Simulation summary

| formula | space group | case | expt. | method | remark | result |
|---|---|---|---|---|---|---|
| orthorhombic Nb5MoN6 | Amm2 | - | - | DFT (LDA) | - | density of states within about 0.4 eV of the Fermi level 0.231 states/eV per atom |
| tetragonal ordered Nb0.25Ta0.75O2 | P4/mmm | - | - | DFT-PBEsol | doubtful | density of states within about 0.4 eV of the Fermi level 0.864 states/eV per atom |
| α-Nb2C | Pnma | +0.8% uniaxial strain along [010] | - | WC | - | density of states within about 0.4 eV of the Fermi level 0.465 states/eV per atom |
| Ta2MoS8 | Cmmm | - | - | vdW-DF-cx | - | density of states within about 0.4 eV of the Fermi level 0.529 states/eV per atom |
| tetragonal Co3Ni2Si10 | I4/mmm | -0.8% biaxial strain in the (110) plane | - | DFT-PBE | - | density of states within about 0.4 eV of the Fermi level 0.221 states/eV per atom; energy relative to the unstrained cell 1.102 meV/atom; mean in-plane stress, positive in tension -1.645 GPa |
| TiMo4Cr3N8 | P3m1 | at 4 GPa | - | DFT-PBEsol | - | density of states within about 0.4 eV of the Fermi level 0.528 states/eV per atom |
| Ta3WS8 | Imm2 | - | - | DFT (LDA) | - | density of states within about 0.4 eV of the Fermi level 0.506 states/eV per atom |
| rhombohedral CoIrNi2Si8 | R-3m | - | - | DFT-r2SCAN | - | density of states within about 0.4 eV of the Fermi level 0.182 states/eV per atom |
| trigonal Zr2CN | P-3m1 | - | - | DFT-PBEsol | - | density of states within about 0.4 eV of the Fermi level 0.233 states/eV per atom |
| trigonal Ga2AlB3P6 | P3m1 | - | - | PBE+D3 | - | density of states within about 0.4 eV of the Fermi level 0.266 states/eV per atom |
| tetragonal Mn2Sb | P4/nmm | -1.5% uniaxial strain along [001] | unstrained Mn2Sb (Cu2Sb type, P4/nmm): ordered moment 2.13 μB (for Mn, M(I) site) | DFT-r2SCAN | - | density of states within about 0.4 eV of the Fermi level 0.597 states/eV per atom; largest spin moment on one atom 3.797 μB |
| Pb6C5Ge | P3m1 | - | - | DFT (LDA) | doubtful: the average over energy may be far from the value at the Fermi level itself, and can even change the other way | density of states within about 0.4 eV of the Fermi level 0.197 states/eV per atom |
| monoclinic W3MoSe2Te6 | Pm | - | - | SCAN | - | density of states within about 0.4 eV of the Fermi level 0.223 states/eV per atom |
| orthorhombic SbB7N8 | Cmm2 | - | - | GFN1-xTB (tight binding) | - | density of states within about 0.4 eV of the Fermi level 0.194 states/eV per atom |
| trigonal Ag9InAuBi | P3m1 | - | - | DFT-PBEsol | doubtful | density of states within about 0.4 eV of the Fermi level 0.271 states/eV per atom |
| monoclinic ordered NbS0.25Se1.75 | Pm | - | - | r2SCAN+rVV10 | doubtful | density of states within about 0.4 eV of the Fermi level 0.656 states/eV per atom |